Computed values

Within transition-state theory on HSE06-D3(BJ)//r2SCAN+rVV10, the reaction O-H* + Mo(C6H6)2 → O-Mo(C6H6)(C6H6·H)* at a full inhibitor layer of (dimethylamino)trimethylsilane (bound by SiMe3(NMe2) + H* → SiC3H9* + C2H7N; 2.8 per nm²), less one molecule per cell, on OH-terminated amorphous SiO2 (4.1 OH nm⁻²) (1.45 nm² periodic slab, gas held at 10 Pa) (remark: not checked against measurements; a structure isn't fully relaxed; one patch of a glass that a learned potential made; the product can fall back, so it assumes a further step that takes 1 s; the slab has a lower form; with estimated vibrations) is found to have a log10 of the net rate per site in s⁻¹ at 150 °C, ignoring competing reactions of -19.1, a log10 of the net rate per site in s⁻¹ at 250 °C, ignoring competing reactions of -16.9 and a log10 of the net rate per site in s⁻¹ at 350 °C, ignoring competing reactions of -16.4.